Calculated properties

HSE06 on r2SCAN geometries predicts that an O atom (bonded to 3 In and 1 Ga at 1.84 to 2.31 Å) in amorphous InGaZnO4 generated with a cooling rate of 270 K/ps (pristine, quenched model 4) (remark: such values missed their lab check; a learned potential made the glass) has a C_Q(¹⁷O) of 3.28 MHz.